Simulation summary

According to DFT-PBEsol, the PtCu2 (100) surface (#12) (7.9 Å slab) (remark: doubtful) has a density of states within about 0.2 eV of the Fermi energy of 0.533 states/eV per atom. At the DFT-PBEsol level, the B1 AgCl (110) surface (3.8 Å slab) shows an ionization potential (IP) of 6.1 eV. As measured, AgCl (Fm-3m) has an ionisation energy of 6 eV (photoemission threshold).